Calculated properties

AlGe3Mo2 in P1; r2SCAN; density ρ 8.09 g cm⁻³; ΔE vs. competing phases 16 meV/atom; cohesive energy per atom 4.60 eV/atom; density of states at the Fermi level 0.31 per eV per atom
NiO5Sr3 in C2/c; r2SCAN+U; density ρ 5.38 g cm⁻³; ΔE vs. competing phases 12 meV/atom
CuHgO2 in I41/a; r2SCAN; density ρ 9.53 g cm⁻³; ΔE vs. competing phases 45 meV/atom; cohesive energy per atom 3.05 eV/atom
C4Cr8GaGe3 in P-6m2; r2SCAN; density ρ 6.65 g cm⁻³; ΔE vs. competing phases -1 meV/atom; cohesive energy per atom 4.61 eV/atom; density of states at the Fermi level 0.38 per eV per atom
BaCa2Si2Sr in Pmc2_1; r2SCAN; density ρ 3.15 g cm⁻³; cohesive energy per atom 3.42 eV/atom
F8SbY in P2_1, without spin polarization; r2SCAN+rVV10; density ρ 3.68 g cm⁻³; cohesive energy per atom 4.68 eV/atom
CaN2NiSn in R3m; r2SCAN; density ρ 5.66 g cm⁻³; ΔE vs. competing phases 236 meV/atom; cohesive energy per atom 4.20 eV/atom
Al2MoO6 in P21/c; r2SCAN; density ρ 4.38 g cm⁻³; ΔE vs. competing phases 67 meV/atom; cohesive energy per atom 6.03 eV/atom
GeO4Pt in P-42_1m, without spin polarization; r2SCAN; density ρ 9.09 g cm⁻³; cohesive energy per atom 4.71 eV/atom
C3IrZn4 in P-3m1; r2SCAN; density ρ 7.61 g cm⁻³; ΔE vs. competing phases 187 meV/atom; cohesive energy per atom 4.45 eV/atom; density of states at the Fermi level 0.18 per eV per atom
Mg2HfV in P4/nmm; r2SCAN; density ρ 5.74 g cm⁻³; ΔE vs. competing phases 14 meV/atom; cohesive energy per atom 3.60 eV/atom; density of states at the Fermi level 0.63 per eV per atom
Mo2O4Sr in Pmmn; r2SCAN; density ρ 6.50 g cm⁻³; cohesive energy per atom 5.66 eV/atom; density of states at the Fermi level 0.288 per eV per atom
Mg3NiO4 in I4/mmm; PBEsol; density ρ 4.43 g cm⁻³; ΔE vs. competing phases 49 meV/atom
CuInN4SiSn2 in P1; r2SCAN+rVV10; density ρ 4.77 g cm⁻³; ΔE vs. competing phases 165 meV/atom; cohesive energy per atom 4.42 eV/atom; density of states at the Fermi level 0.17 per eV per atom
CaMoNiO6 in P-1; r2SCAN+U; density ρ 4.54 g cm⁻³; ΔE vs. competing phases 150 meV/atom
Hf2O7W in P2_1; r2SCAN+rVV10; density ρ 9.18 g cm⁻³; ΔE vs. competing phases 35 meV/atom; cohesive energy per atom 7.39 eV/atom